Simulation summary

1. orthorhombic Ce$_2$FeCo$_3$P$_4$ [C222]: optB86b-vdW (remark: doubtful: it includes the strain energy of another functional's geometry) ΔE$_{mix}$ vs. I4/mmm CeFe$_2$P$_2$ and I4/mmm CeCo$_2$P$_2$ 13.68 meV per atom